{"formula": "LiSO3F", "sg": "P1", "xc": "r²SCAN", "shear modulus [GPa]": 3.8, "Young's modulus [GPa]": 9}
{"formula": "TlAl(CO3)2", "sg": "R-3", "xc": "r²SCAN", "shear modulus [GPa]": 37, "Young's modulus [GPa]": 95}
{"formula": "Nd3CNCl2", "sg": "Cm", "xc": "r2SCAN+rVV10", "shear modulus [GPa]": 24.5, "Young's modulus [GPa]": 62.5}
{"formula": "orthorhombic Tl2AgCuTe2", "sg": "Pmc21", "xc": "r2SCAN+rVV10", "shear modulus [GPa]": 17, "Young's modulus [GPa]": 44}